According to r²SCAN, an YSbSe₃(100) slab (#62) has an E_vac − E_VBM of 5.73 eV.

According to r²SCAN+rVV10, the (010) surface of Li2HgTe2 (Fdd2) has an E_vac − E_VBM of 5.76 eV.

According to r²SCAN, a MgTiP₂O₈(112̄) slab (#12) has an E_vac − E_VBM of 7.52 eV.

At the r²SCAN level, a VLiO₃(110) slab (#14) shows an E_vac − E_VBM of 7.83 eV.